Simulation summary

Calculations on Li₂RuF₆ in P4₂/mnm, #136 with r2SCAN meta-GGA yield an average atomic basin volume of lithium from Bader analysis of 2.9 Å3, an average atomic basin volume of ruthenium from Bader analysis of 10.5 Å3 and an average atomic basin volume of fluorine from Bader analysis of 13.4 Å3.
With r2SCAN meta-GGA, we obtain for In5Sn6 in C2/m an average atomic basin volume of indium from Bader analysis of 25.7 Å3 and an average atomic basin volume of tin from Bader analysis of 29.8 Å3.